DFT results

HSE06 gives a vacancy on the oxygen sublattice adjacent to a titanium atom occupying a hafnium lattice site in ferroelectric orthorhombic HfO₂ (charge -1, spin 1/2, on the O site with 4 Hf at a mean 2.18 Å, about C1 symmetry, nucleus: Ti with 6 O at 1.99 to 2.56 Å, part of the defect and with the most spin) (remark: transition-metal guests' couplings missed their lab check; much of the isotropic part may be the PAW potential's error; the electron may be partly the host's own; the orbital term is left out, and may be large) a ⁴⁷Ti principal hyperfine coupling constant (smallest in magnitude) of 15.7 MHz, a ⁴⁷Ti hyperfine matrix eigenvalue with the second-largest absolute value of 29.2 MHz, a largest-magnitude principal value of the ⁴⁷Ti hyperfine tensor of 69.9 MHz and a core-polarization contribution to the ⁴⁷Ti isotropic hyperfine coupling of 58.9 MHz.